Within GGA-PBEsol, InAl5N6 (P3m1) (under an applied pressure of 10 GPa) is found to have a static εr of 8.9. Within DFT-LDA, InTlSe2 (I4/mcm) ((001)-plane biaxial strain: +1.5%, cell clamped out of plane) is found to have a mean distance to the closest neighbouring atom of 2.859 Å, a distance from indium to the closest atom in its first coordination shell of 3.276 Å and a longest In–neighbour distance in the first coordination sphere of 3.836 Å.